With r²SCAN+rVV10, we obtain for Hg3TeS2F6 in P-3m1 a S 3p orbital occupancy per atom of 4.7, a band center ε_3p − E_VBM of occupied S states of -3.44 eV, a F 2p orbital occupancy per atom of 5.7 and a band center ε_2p − E_VBM of occupied F states of -4.06 eV.
With r²SCAN, we obtain for Li₃RuO₄ in P2/c a Ru 4d orbital occupancy per atom of 5.6, a band center ε_4d − E_VBM of occupied Ru states of -4.17 eV, an O 2p orbital occupancy per atom of 5.0 and a band center ε_2p − E_VBM of occupied O states of -2.99 eV.
Calculations on ZrTi₂Te in Cmcm with r²SCAN yield a Te 5p orbital occupancy per atom of 4.3 and a centroid of the occupied Te 5p PDOS (EF = 0) of -5.43 eV.
With r²SCAN, we obtain for Zr₂Au₆Zn in C2/m a Zr 4d orbital occupancy per atom of 3.2, a centroid of the occupied Zr 4d PDOS (EF = 0) of -2.89 eV, an Au 5d orbital occupancy per atom of 9.6, a centroid of the occupied Au 5d PDOS (EF = 0) of -5.01 eV, a Zn 3d orbital occupancy per atom of 10 and a centroid of the occupied Zn 3d PDOS (EF = 0) of -7.53 eV.